Computed values

Within rev-vdW-DF2, BBB on Ru(0001) is found to have a nearest-neighbour B_ads–Ru_surf distance of 2.01 Å and a B–B bond length in the adsorbate of 1.68 Å.